Computed values

Compound & Space group & Case & Functional & net magnetization [Bohr magnetons per atom] \\
\hline
TiAg3 & P63/mmc & +1% biaxial strain in the (0001) plane & DFT-r2SCAN & 0.4 \\
rhombohedral CoNi2Cu & R-3m, #166 & - & r²SCAN+rVV10 & 0.8 \\